Simulation summary

Within HSE12s, BaMg2Ag2 [I4/mmm] is found to have an incompressibility of 33 GPa.
cubic Hf1 O8 Zn6 [Fm-3m] was studied in GGA-PBEsol, where its incompressibility equals 152 GPa.